r2SCAN run on O₆Ru₂V (#113) (remark: doubtful: the cells may differ in a second way, such as a distortion that only some of them made, so their differences needn't come from the stated change) finished: energy relative to the P42/mnm order = -28.77 meV/atom